DFT results

clean TiSi₂(001) with the C54 structure, (1-ethyl-1,4-cyclohexadiene)(ethylbenzene)ruthenium adsorbed, 1.57 nm² supercell
functional: r²SCAN+rVV10
remark: the adsorbed molecule has a nearly broken bond; the slab has a lower form
nearest-neighbor distance from the molecule's Ru to surface Si: 2.25 angstrom
nearest-neighbor distance from the molecule's H to surface Ti: 1.92 angstrom
nearest-neighbor distance from the molecule's C to surface Ti: 2.41 angstrom
max. Δd/d_0 of the molecule's Ru-C bonds on adsorption: 82 %
net Bader charge of the adsorbed molecule: -1.23 e